{"formula": "(101)-oriented α-cristobalite SiO2 with a single-silanol surface concentration of 4.9 × 10¹⁴ cm⁻²", "case": "C atom (in a molecule with no bond to the surface; bonded to 3 H and O; one of 3 alike) of intact adsorbed SiPh(OMe)3, coverage 0.61 per nm²", "xc": "r²SCAN on r²SCAN+rVV10 geometries", "ground-state q_Bader(C) [e]": 0.51, "QTAIM charge of C in the presence of the core hole, including the hole's charge [e]": -0.57, "core-hole-induced increase in the adsorbate's Bader electron count (overestimates CT)": 0.05, "full span of initial-state C 1s XPS shifts within the set of like atoms (highest − lowest) [eV]": 0.19}
{"formula": "monoclinic HfO2(-111) hydroxylated to 2.3 bridged and 2.3 terminal OH groups/nm²", "case": "C atom (in C5H5Ru; bonded to H, 2 C and Ru; one of 5 alike) of the adsorbed product of the step O-H* + RuCp2 → O-Ru(C5H5)* + CpH, coverage 0.76 per nm²", "xc": "r²SCAN on r²SCAN+rVV10 geometries", "remark": "the product may have lower forms", "ground-state q_Bader(C) [e]": -0.16, "QTAIM charge of C in the presence of the core hole, including the hole's charge [e]": -1.21, "core-hole-induced increase in the adsorbate's Bader electron count (overestimates CT)": 0.30, "full span of initial-state C 1s XPS shifts within the set of like atoms (highest − lowest) [eV]": 0.27}